Ga2AlNP2 (Imm2), (001) plane strained biaxially by -1% by HSE06 => theoretical band-gap energy 1.1 eV
Ba2LaZrO6 (C2/m), pressure: 12 GPa by r²SCAN+SOC => theoretical band-gap energy 0.0 eV
Ra2SO (Imm2) by HSE06 => hole effective mass m_h* harmonically averaged over directions 0.975 m_0, mixing energy relative to RaO and RaS in the P63/mmc structure 92.20 meV atom⁻¹
CsScO2 (P4/nmm) by PBEsol => birefringence (n_e − n_o) 0.026